Computed values

At the r²SCAN level, Fe4Al3 [I4/mmm] shows a magnetic moment per atom of 0.00 Bohr magnetons per atom. According to r²SCAN+U, Mn2Ca3Si3O12 [I41/a] has a magnetic moment per atom of 0.00 Bohr magnetons per atom. According to r²SCAN, GaRhTa [P-62m] has a magnetic moment per atom of 0.00 Bohr magnetons per atom. According to r²SCAN, hcp hafnium metal has a magnetic moment per atom of 0.00 Bohr magnetons per atom. At the r²SCAN level, GaAuY [Pnma] shows a magnetic moment per atom of 0.00 Bohr magnetons per atom. At the r²SCAN level, ZnCa3O4 [Cm] shows a magnetic moment per atom of 0.00 Bohr magnetons per atom. At the r²SCAN level, Ba3SbBO3 [P63/mmc] shows a magnetic moment per atom of 0.00 Bohr magnetons per atom. According to r²SCAN, NiAs-type platinum monobismuthide has a magnetic moment per atom of 0.00 Bohr magnetons per atom. At the r²SCAN+rVV10 level, MnCa2As2 [Ibam] shows a magnetic moment per atom of 0.00 Bohr magnetons per atom. At the r²SCAN level, ZnMn2N [Cmcm] shows a magnetic moment per atom of 0.00 Bohr magnetons per atom. At the r²SCAN level, ScNdSi [I4/mmm] (remark: 4f moments left out) shows a magnetic moment per atom of 0.33 Bohr magnetons per atom. At the r²SCAN level, Zn2Sr3As4 [C2/m] shows a magnetic moment per atom of 0.00 Bohr magnetons per atom. According to r²SCAN+rVV10, Nb2Ca3O8 [C2/m] has a magnetic moment per atom of 0.00 Bohr magnetons per atom. According to r²SCAN, Pt4Ho [Cmmm] (remark: 4f moments left out) has a magnetic moment per atom of 0.00 Bohr magnetons per atom. According to r²SCAN, GaZnCo [Pmmm] has a magnetic moment per atom of 0.00 Bohr magnetons per atom. At the r²SCAN+rVV10 level, Sn2TlSe3 [Immm] shows a magnetic moment per atom of 0.00 Bohr magnetons per atom. At the HSE level, CuGeAsTe [Pca21] shows a magnetic moment per atom of 0.00 Bohr magnetons per atom. According to optB88-vdW, Fe2C [Pnnm] has a magnetic moment per atom of 1.05 Bohr magnetons per atom. Experiment gives Fe2C (ε) a saturation moment per atom of 1.15 μB. At the r²SCAN+U level, Pr2NiTiO6 [P21/c] (remark: 4f moments left out) shows a magnetic moment per atom of 0.00 Bohr magnetons per atom. According to r²SCAN, GaLiGe [P63mc] has a magnetic moment per atom of 0.00 Bohr magnetons per atom. At the r²SCAN+rVV10 level, CoTaSi [Pnma] shows a magnetic moment per atom of 0.00 Bohr magnetons per atom. According to r²SCAN+U, Li5VSi2O8 [P21] (remark: the magnetic order is undecided) has a magnetic moment per atom of 0.12 Bohr magnetons per atom. At the r²SCAN+U level, Ca2CoSi2O7 [P-421m] shows a magnetic moment per atom of 0.00 Bohr magnetons per atom. According to r²SCAN+rVV10, chalcopyrite CuGaS2 [I-42d] has a magnetic moment per atom of 0.00 Bohr magnetons per atom.